DFT results

| compound | symmetry | system | method | remark | upper cutoff frequency for 50% of the cumulative phonon thermal conductivity [THz] | phonon MFP at 50% thermal conductivity accumulation [nm] |
|---|---|---|---|---|---|---|
| aluminum nitride (AlN) | - | interstitial titanium, defect charge +2, spin moment 2 μ_B, concentration 1·10²⁰ cm⁻³, RTA solution at T = 300 K, neglecting scattering by free electrons and holes | HSE06 (partly with r2SCAN force constants) + T-matrix and Boltzmann transport | the same calculation in r2SCAN missed its lab check on dopants that give free carriers; the defect's scattering is probably a little low; leaves out scattering by the defect's spin or reorientation | 3.1 | 670 |
| zinc-blende silicon carbide | - | carbon-site iodine, q = +1, defect density 1×10²⁰ cm⁻³, RTA at 300 K, without phonon-carrier scattering | HSE06 (partly with r2SCAN force constants) + T-matrix and Boltzmann transport | the same calculation in r2SCAN missed its lab check on dopants that give free carriers; the defect's scattering is probably a little low; may not be converged in the phonon mesh; from a small supercell, whose images affect the defect strongly | 4.5 | 180 |
| indium gallium zinc oxide (ZnInGaO4) | No. 160 | zinc-site gadolinium, ordered model, q = +1, n_def = 1×10²⁰ cm⁻³, T = 300 K, BTE-RTA without phonon-carrier scattering | r2SCAN + T-matrix and Boltzmann transport | this method missed its lab check on dopants that give free carriers; the defect's scattering is probably a little low; the real, disordered material conducts heat much less well | 1.3 | 140 |